* a-InGaZnO4 cooled at a rate of 270 × 10¹² K/s, O atom (of a hydroxyl; neighbours Zn at 2.04 Å (which has 6 O), Zn at 2.06 Å (4 O), In at 2.24 Å (6 O); H at 0.975 Å; 0.98 Å from the defect) at interstitial H (charge +1; as a hydroxyl; nearest metals Zn at 2.4 Å, Zn at 2.5 Å, Ga at 2.6 Å, In at 2.8 Å and Zn at 2.8 Å), 1 eV broadening, energy scale calibrated to ZnO's measured peak: r2SCAN with half a core hole (remark: not checked against measurements; a learned potential made the glass; includes a lasting rearrangement of the glass) O K-edge absorption cross section at the 1st of 3 peaks 1.32 Mb, σ_abs at O K-edge peak 2 of 3 1.25 Mb, O K-edge XANES peak cross-section (peak 3 of 3) 0.73 Mb
* non-crystalline In–Ga–Zn oxide with [In]:[Ga]:[Zn] = 2:3:1, O atom (neighbours Ga at 1.88 Å (which has 5 O), Ga at 1.89 Å (5 O), In at 2.21 Å (6 O)), defect-free, quenched sample 6, 1 eV broadening, energy scale calibrated to ZnO's measured peak: r2SCAN with half a core hole (remark: not checked against measurements; a learned potential made the glass) O K-edge absorption cross section at the 1st of 3 peaks 1.34 Mb, σ_abs at O K-edge peak 2 of 3 0.79 Mb, O K-edge XANES peak cross-section (peak 3 of 3) 0.81 Mb
* amorphous In-Ga-Zn oxide (In:Ga:Zn = 3:2:1), O atom (neighbours Ga at 1.82 Å (which has 4 O), In at 2.11 Å (6 O), In at 2.22 Å (6 O)), defect-free, quenched sample 7, 1 eV broadening, energy scale calibrated to ZnO's measured peak: r2SCAN with a full core hole (remark: not checked against measurements; a learned potential made the glass) O K-edge absorption cross section at the 1st of 3 peaks 1.07 Mb, σ_abs at O K-edge peak 2 of 3 0.79 Mb, O K-edge XANES peak cross-section (peak 3 of 3) 0.39 Mb
* non-crystalline In–Ga–Zn oxide with [In]:[Ga]:[Zn] = 4:1:1, O atom (neighbours Zn at 1.97 Å (which has 5 O), Ga at 1.97 Å (4 O), In at 2.19 Å (3 O), In at 2.22 Å (6 O); 3.6 Å from the defect) at an O vacancy (charge 0; the missing O was bonded to 3 In; nearest metals In at 1.5 Å, In at 2.3 Å, In at 2.8 Å, In at 3.8 Å and In at 3.9 Å), 1 eV broadening, energy scale calibrated to ZnO's measured peak: LAK with a full core hole on r2SCAN geometries (remark: not checked against measurements; a learned potential made the glass; includes a lasting rearrangement of the glass) O K-edge absorption cross section at the 1st of 3 peaks 0.98 Mb, σ_abs at O K-edge peak 2 of 3 0.88 Mb, O K-edge XANES peak cross-section (peak 3 of 3) 0.45 Mb
* amorphous In-Ga-Zn oxide (In:Ga:Zn = 2:1:3), O atom (neighbours Zn at 1.93 Å (which has 4 O), Zn at 2.01 Å (3 O), Ga at 2.02 Å (4 O), Zn at 2.02 Å (4 O); 2.64 Å from the defect) at an O vacancy (charge 0; the missing O was bonded to 2 In, 1 Ga and 1 Zn; nearest metals In at 1.7 Å, Zn at 1.9 Å, Ga at 2.1 Å, In at 2.7 Å and Zn at 3.7 Å), 1 eV broadening, energy scale calibrated to ZnO's measured peak: r2SCAN with a full core hole (remark: not checked against measurements; a learned potential made the glass) O K-edge absorption cross section at the 1st of 2 peaks 0.92 Mb, σ_abs at O K-edge peak 2 of 2 0.66 Mb
* amorphous In-Zn mixed oxide with a molar In-to-Zn ratio of 1:3, O atom (of a hydroxyl; neighbours In at 2.10 Å (which has 6 O), In at 2.20 Å (5 O), In at 2.32 Å (6 O); H at 0.973 Å; 0.97 Å from the defect) at interstitial H (charge +1; as a hydroxyl; nearest metals Zn at 2.3 Å, In at 2.5 Å, In at 2.5 Å, In at 2.7 Å and In at 2.8 Å), 1 eV broadening, energy scale calibrated to ZnO's measured peak: r2SCAN with a full core hole (remark: not checked against measurements; a learned potential made the glass) O K-edge absorption cross section at the 1st of 2 peaks 1.22 Mb, σ_abs at O K-edge peak 2 of 2 1.18 Mb
* amorphous In-Zn mixed oxide with a molar In-to-Zn ratio of 1:5, O atom (neighbours Zn at 1.98 Å (which has 4 O), In at 2.05 Å (4 O), In at 2.07 Å (5 O); 2.35 Å from the defect) at an O vacancy (charge +2; the missing O was bonded to 2 In and 2 Zn; nearest metals In at 2.4 Å, In at 2.5 Å, Zn at 2.6 Å, Zn at 2.6 Å and Zn at 3.4 Å), 1 eV broadening, energy scale calibrated to ZnO's measured peak: r2SCAN with a full core hole (remark: not checked against measurements; a learned potential made the glass) O K-edge absorption cross section at the 1st of 2 peaks 1.10 Mb, σ_abs at O K-edge peak 2 of 2 0.57 Mb
* non-crystalline In–Ga–Zn oxide with [In]:[Ga]:[Zn] = 2:1:1, O atom (neighbours Ga at 1.92 Å (which has 5 O), Ga at 1.98 Å (5 O), Zn at 2.04 Å (4 O), In at 2.29 Å (6 O)), defect-free, quenched sample 8, 1 eV broadening, energy scale calibrated to ZnO's measured peak: LAK with a full core hole on r2SCAN geometries (remark: not checked against measurements; a learned potential made the glass) O K-edge absorption cross section at the 1st of 3 peaks 1.29 Mb, σ_abs at O K-edge peak 2 of 3 0.61 Mb, O K-edge XANES peak cross-section (peak 3 of 3) 0.55 Mb
* amorphous In-Ga mixed oxide with a molar In-to-Ga ratio of 1:1, O atom (neighbours Ga at 1.82 Å (which has 4 O), In at 2.07 Å (5 O), In at 2.09 Å (6 O)), defect-free, quenched sample 7, 1 eV broadening, energy scale calibrated to ZnO's measured peak: LAK with a full core hole on r2SCAN geometries (remark: not checked against measurements; a learned potential made the glass) O K-edge absorption cross section at the 1st of 3 peaks 0.93 Mb, σ_abs at O K-edge peak 2 of 3 0.80 Mb, O K-edge XANES peak cross-section (peak 3 of 3) 0.37 Mb
* amorphous Ga-Zn mixed oxide with a molar Ga-to-Zn ratio of 5:1, O atom (neighbours Ga at 1.89 Å (which has 6 O), Ga at 1.89 Å (4 O), Ga at 1.94 Å (4 O)), defect-free, quenched sample 6, 1 eV broadening, energy scale calibrated to ZnO's measured peak: LAK with a full core hole on r2SCAN geometries (remark: not checked against measurements; a learned potential made the glass) O K-edge absorption cross section at the 1st of 3 peaks 0.99 Mb, σ_abs at O K-edge peak 2 of 3 0.68 Mb, O K-edge XANES peak cross-section (peak 3 of 3) 0.45 Mb
* amorphous In-Zn mixed oxide with a molar In-to-Zn ratio of 5:1, O atom (neighbours In at 2.06 Å (which has 5 O), In at 2.10 Å (5 O), In at 2.18 Å (5 O)), defect-free, quenched sample 2, 1 eV broadening, energy scale calibrated to ZnO's measured peak: r2SCAN with half a core hole (remark: not checked against measurements; a learned potential made the glass) O K-edge absorption cross section at the 1st of 3 peaks 0.92 Mb, σ_abs at O K-edge peak 2 of 3 0.89 Mb, O K-edge XANES peak cross-section (peak 3 of 3) 0.61 Mb
* amorphous In-Zn oxide (In:Zn = 1:1), O atom (neighbours Zn at 1.89 Å (which has 3 O), Zn at 1.99 Å (4 O), Zn at 2.10 Å (6 O), In at 2.19 Å (6 O); 2.65 Å from the defect) at an O vacancy (charge 0; the missing O was bonded to 1 In and 3 Zn; nearest metals In at 1.9 Å, Zn at 2.0 Å, Zn at 2.3 Å, Zn at 2.4 Å and In at 2.9 Å), 1 eV broadening, energy scale calibrated to ZnO's measured peak: r2SCAN with half a core hole (remark: not checked against measurements; a learned potential made the glass; it may ionize in a larger cell) O K-edge absorption cross section at the 1st of 3 peaks 1.18 Mb, σ_abs at O K-edge peak 2 of 3 0.85 Mb, O K-edge XANES peak cross-section (peak 3 of 3) 0.71 Mb
* amorphous Ga2O3, O atom (neighbours Ga at 1.84 Å (which has 5 O), Ga at 1.93 Å (5 O), Ga at 1.94 Å (5 O)), defect-free, quenched sample 5, 1 eV broadening, energy scale calibrated to ZnO's measured peak: r2SCAN with half a core hole (remark: not checked against measurements; a learned potential made the glass) O K-edge absorption cross section at the 1st of 3 peaks 1.05 Mb, σ_abs at O K-edge peak 2 of 3 0.93 Mb, O K-edge XANES peak cross-section (peak 3 of 3) 0.80 Mb
* non-crystalline In–Ga–Zn oxide with [In]:[Ga]:[Zn] = 1:3:6, O atom (neighbours Ga at 1.94 Å (which has 4 O), Zn at 1.96 Å (4 O), Zn at 1.97 Å (4 O), Zn at 2.01 Å (3 O); 2.57 Å from the defect) at an O vacancy (charge +2; the missing O was bonded to 4 Zn; nearest metals Zn at 2.4 Å, Zn at 2.8 Å, Zn at 3.0 Å, Zn at 3.1 Å and Ga at 3.6 Å), 1 eV broadening, energy scale calibrated to ZnO's measured peak: LAK with a full core hole on r2SCAN geometries (remark: not checked against measurements; a learned potential made the glass; includes a lasting rearrangement of the glass) O K-edge absorption cross section at the 1st of 4 peaks 0.94 Mb, σ_abs at O K-edge peak 2 of 4 0.98 Mb, O K-edge XANES peak cross-section (peak 3 of 4) 0.95 Mb, photoabsorption cross-section σ at O K-edge peak 4 of 4 0.43 Mb
* amorphous In-Ga mixed oxide with a molar In-to-Ga ratio of 1:5, O atom (neighbours Ga at 1.95 Å (which has 4 O), Ga at 1.98 Å (5 O), Ga at 2.01 Å (5 O), Ga at 2.27 Å (5 O); 3.87 Å from the defect) at an O vacancy (charge +2; the missing O was bonded to 1 In and 2 Ga; nearest metals Ga at 2.4 Å, Ga at 2.6 Å, In at 2.6 Å, In at 3.0 Å and Ga at 3.1 Å), 1 eV broadening, energy scale calibrated to ZnO's measured peak: r2SCAN with half a core hole (remark: not checked against measurements; a learned potential made the glass; includes a lasting rearrangement of the glass) O K-edge absorption cross section at the 1st of 3 peaks 1.42 Mb, σ_abs at O K-edge peak 2 of 3 0.85 Mb, O K-edge XANES peak cross-section (peak 3 of 3) 0.50 Mb
* amorphous In-Ga mixed oxide with a molar In-to-Ga ratio of 1:2, O atom (neighbours Ga at 1.86 Å (which has 4 O), Ga at 1.96 Å (5 O), Ga at 2.17 Å (5 O), In at 2.28 Å (7 O)), defect-free, quenched sample 1, 1 eV broadening, energy scale calibrated to ZnO's measured peak: r2SCAN with a full core hole (remark: not checked against measurements; a learned potential made the glass) O K-edge absorption cross section at the 1st of 4 peaks 1.06 Mb, σ_abs at O K-edge peak 2 of 4 1.03 Mb, O K-edge XANES peak cross-section (peak 3 of 4) 0.79 Mb, photoabsorption cross-section σ at O K-edge peak 4 of 4 0.47 Mb
* non-crystalline In–Ga–Zn oxide with [In]:[Ga]:[Zn] = 3:1:2, O atom (neighbours In at 2.09 Å (which has 5 O), In at 2.10 Å (5 O), In at 2.15 Å (5 O)), defect-free, quenched sample 6, 1 eV broadening, energy scale calibrated to ZnO's measured peak: r2SCAN with half a core hole (remark: not checked against measurements; a learned potential made the glass) O K-edge absorption cross section at the 1st of 4 peaks 1.14 Mb, σ_abs at O K-edge peak 2 of 4 0.81 Mb, O K-edge XANES peak cross-section (peak 3 of 4) 0.93 Mb, photoabsorption cross-section σ at O K-edge peak 4 of 4 0.46 Mb
* amorphous In-Ga mixed oxide with a molar In-to-Ga ratio of 2:1, O atom (neighbours In at 2.06 Å (which has 6 O), In at 2.11 Å (5 O), In at 2.13 Å (7 O)), defect-free, quenched sample 3, 1 eV broadening, energy scale calibrated to ZnO's measured peak: LAK with a full core hole on r2SCAN geometries (remark: not checked against measurements; a learned potential made the glass) O K-edge absorption cross section at the 1st of 2 peaks 0.98 Mb, σ_abs at O K-edge peak 2 of 2 0.82 Mb
* non-crystalline In–Ga–Zn oxide with [In]:[Ga]:[Zn] = 1:1:2, O atom (of a hydroxyl; neighbours Ga at 1.90 Å (which has 4 O), Zn at 2.07 Å (5 O); H at 0.978 Å; 0.98 Å from the defect) at interstitial H (charge +1; as a hydroxyl; nearest metals Ga at 2.4 Å, Zn at 2.6 Å, Zn at 2.8 Å, Ga at 2.8 Å and In at 3.0 Å), 1 eV broadening, energy scale calibrated to ZnO's measured peak: LAK with a full core hole on r2SCAN geometries (remark: not checked against measurements; a learned potential made the glass) cross-section at the top of the only O K-edge NEXAFS peak 1.84 Mb
* amorphous Ga-Zn mixed oxide with a molar Ga-to-Zn ratio of 2:1, O atom (neighbours Ga at 1.87 Å (which has 4 O), Ga at 1.89 Å (4 O), Zn at 1.99 Å (4 O)), defect-free, quenched sample 8, 1 eV broadening, energy scale calibrated to ZnO's measured peak: r2SCAN with half a core hole (remark: not checked against measurements; a learned potential made the glass) O K-edge absorption cross section at the 1st of 4 peaks 1.17 Mb, σ_abs at O K-edge peak 2 of 4 1.14 Mb, O K-edge XANES peak cross-section (peak 3 of 4) 1.00 Mb, photoabsorption cross-section σ at O K-edge peak 4 of 4 0.76 Mb
* non-crystalline In–Ga–Zn oxide with [In]:[Ga]:[Zn] = 2:2:1, O atom (of a hydroxyl; neighbours Zn at 2.04 Å (which has 5 O), In at 2.23 Å (6 O), In at 2.38 Å (7 O); H at 0.970 Å; 0.97 Å from the defect) at interstitial H (charge +1; as a hydroxyl; nearest metals In at 2.5 Å, In at 2.7 Å, In at 2.7 Å, In at 2.7 Å and Zn at 2.7 Å), 1 eV broadening, energy scale calibrated to ZnO's measured peak: LAK with a full core hole on r2SCAN geometries (remark: not checked against measurements; a learned potential made the glass; includes a lasting rearrangement of the glass) O K-edge absorption cross section at the 1st of 2 peaks 1.28 Mb, σ_abs at O K-edge peak 2 of 2 0.58 Mb
* non-crystalline In–Ga–Zn oxide with [In]:[Ga]:[Zn] = 1:3:2, O atom (neighbours Ga at 1.84 Å (which has 4 O), Zn at 1.98 Å (4 O), Ga at 2.01 Å (5 O), Zn at 2.16 Å (5 O)), defect-free, quenched sample 6, 1 eV broadening, energy scale calibrated to ZnO's measured peak: r2SCAN with half a core hole (remark: not checked against measurements; a learned potential made the glass) O K-edge absorption cross section at the 1st of 3 peaks 1.52 Mb, σ_abs at O K-edge peak 2 of 3 0.66 Mb, O K-edge XANES peak cross-section (peak 3 of 3) 0.54 Mb
* non-crystalline In–Ga–Zn oxide with [In]:[Ga]:[Zn] = 10:1:1, O atom (neighbours Zn at 1.86 Å (which has 4 O), In at 2.08 Å (6 O), In at 2.14 Å (4 O); 2.7 Å from the defect) at an O vacancy (charge 0; the missing O was bonded to 2 In, 1 Ga and 1 Zn; nearest metals In at 1.4 Å, Ga at 1.7 Å, In at 2.5 Å, Zn at 2.6 Å and In at 3.5 Å), 1 eV broadening, energy scale calibrated to ZnO's measured peak: r2SCAN with half a core hole (remark: not checked against measurements; a learned potential made the glass) O K-edge absorption cross section at the 1st of 3 peaks 0.97 Mb, σ_abs at O K-edge peak 2 of 3 0.95 Mb, O K-edge XANES peak cross-section (peak 3 of 3) 0.77 Mb
* amorphous In-Zn mixed oxide with a molar In-to-Zn ratio of 2:1, O atom (neighbours In at 2.10 Å (which has 5 O), In at 2.12 Å (4 O), Zn at 2.18 Å (4 O), In at 2.27 Å (5 O); 2.89 Å from the defect) at an O vacancy (charge 0; the missing O was bonded to 3 In and 1 Zn; nearest metals In at 1.2 Å, In at 2.2 Å, In at 2.4 Å, Zn at 2.6 Å and In at 3.6 Å), 1 eV broadening, energy scale calibrated to ZnO's measured peak: r2SCAN with half a core hole (remark: not checked against measurements; a learned potential made the glass; it may ionize in a larger cell) O K-edge absorption cross section at the 1st of 4 peaks 1.14 Mb, σ_abs at O K-edge peak 2 of 4 1.01 Mb, O K-edge XANES peak cross-section (peak 3 of 4) 0.84 Mb, photoabsorption cross-section σ at O K-edge peak 4 of 4 0.39 Mb